formula  symmetry  functional  remark  B/G  longitudinal acoustic velocity [km s⁻¹]  shear sound velocity [km s⁻¹]  Debye-averaged speed of sound [km s⁻¹]  Debye temperature [K]  κ_L,min [W/m-K]
tetragonal ZrNiPdAl5  I4mm, no. 107  r2SCAN meta-GGA  metallic, and in good metals electrons carry most of the heat  1.49  6.77  4.03  4.46  537  1.3
tetragonal ScNbNi4Al2  P4/mmm, no. 123  r2SCAN meta-GGA  metallic, and in good metals electrons carry most of the heat  2.60  6.11  3.08  3.46  433  1.2
LiSr2SiO4F  P21/m  r2SCAN meta-GGA  -  1.67  6.09  3.51  3.90  499  1.3
triclinic Ni2Mn3Sb(PO4)6  P1, no. 1  r²SCAN+U  -  3.69  7.02  3.13  3.54  459  1.4
Pd3Au2Zn  Cmmm  r2SCAN meta-GGA  metallic, and in good metals electrons carry most of the heat  3.89  3.97  1.74  1.96  234  0.66
TiTa6W5  Immm  r2SCAN meta-GGA  metallic, and in good metals electrons carry most of the heat  2.79  4.58  2.25  2.53  293  0.77
hexagonal LaNi2Si  P63/mmc, no. 194  r2SCAN meta-GGA  metallic, and in good metals electrons carry most of the heat  3.19  4.84  2.27  2.56  294  0.78
orthorhombic Pr3NbO7  Cmcm, no. 63  r2SCAN meta-GGA  -  1.78  6.06  3.44  3.82  465  1.2
Tl2BiP2S7  C2/c  r²SCAN+rVV10  -  2.30  2.66  1.39  1.56  158  0.35
orthorhombic Cu2Au5Al  Pbam, no. 55  r2SCAN meta-GGA  metallic, and in good metals electrons carry most of the heat  4.79  3.59  1.45  1.64  195  0.58
orthorhombic Y7Co2Te2  Imm2, no. 44  r2SCAN meta-GGA  metallic, and in good metals electrons carry most of the heat  1.73  4.30  2.46  2.73  272  0.57
orthorhombic YIrSb  Pnma, no. 62  r2SCAN meta-GGA  metallic, and in good metals electrons carry most of the heat  2.60  4.42  2.23  2.50  269  0.64
monoclinic ZnAuF6  P21/c, no. 14  r2SCAN meta-GGA  -  1.57  3.18  1.87  2.07  259  0.68
orthorhombic Rh5AgZn6  Immm, no. 71  r2SCAN meta-GGA  metallic, and in good metals electrons carry most of the heat  2.43  5.18  2.67  2.99  373  1.0
triclinic La2Ti3O9  P-1, no. 2  r2SCAN meta-GGA  -  3.36  6.02  2.78  3.13  394  1.2
triclinic Co5CrO12  P-1, no. 2  r²SCAN+U+rVV10  -  1.81  5.24  2.96  3.29  455  1.3
orthorhombic YSc2IrO8  Cmmm, no. 65  r2SCAN meta-GGA  -  2.53  6.79  3.46  3.87  497  1.4
tetragonal Pt2AuZn  P4/mmm, no. 123  r2SCAN meta-GGA  metallic, and in good metals electrons carry most of the heat  4.10  3.87  1.66  1.88  225  0.65
orthorhombic Y2Rh3Ir2B4  Fmmm, no. 69  r2SCAN meta-GGA  metallic, and in good metals electrons carry most of the heat  1.95  5.89  3.25  3.62  452  1.2
Ti6MnRu5  Immm  r2SCAN meta-GGA  metallic, and in good metals electrons carry most of the heat  1.99  6.73  3.69  4.12  506  1.3
monoclinic Ca2PtSn  P21/m, no. 11  r2SCAN meta-GGA  metallic, and in good metals electrons carry most of the heat  3.83  3.13  1.38  1.56  154  0.36
rhombohedral Nd2Fe15Al2  R-3m, no. 166  r2SCAN meta-GGA  metallic, and in good metals electrons carry most of the heat  2.32  5.07  2.65  2.97  363  0.98
orthorhombic La2HfSe5  Pnma, no. 62  r2SCAN meta-GGA  -  2.02  4.03  2.20  2.45  250  0.55
CaNbO3  Imma  r2SCAN meta-GGA  metallic, and in good metals electrons carry most of the heat  2.40  7.66  3.97  4.44  572  1.6
monoclinic SnI2O6F2  P21, no. 4  r²SCAN+rVV10  -  1.82  3.70  2.08  2.32  283  0.74
rhombohedral MgCrF6  R-3, no. 148  r²SCAN+U  -  0.78  4.82  3.31  3.61  469  1.2
orthorhombic CaSn3Te4  Cmmm, no. 65  r²SCAN+rVV10  -  1.66  3.73  2.16  2.39  224  0.44
Sc6Pt5  Immm  r2SCAN meta-GGA  metallic, and in good metals electrons carry most of the heat  3.03  4.25  2.04  2.29  256  0.65
monoclinic ScHf3Pt4  Pm, no. 6  r2SCAN meta-GGA  metallic, and in good metals electrons carry most of the heat  3.94  3.89  1.69  1.91  215  0.58
triclinic Y4NiCr3O12  P-1, no. 2  r²SCAN+U  -  2.03  7.53  4.11  4.58  615  1.8
La4Zn  I4/mmm  r2SCAN meta-GGA  metallic, and in good metals electrons carry most of the heat  1.46  3.15  1.88  2.08  192  0.37
orthorhombic BaVO3  C2221, no. 20  r²SCAN+U  -  1.51  6.14  3.64  4.03  512  1.4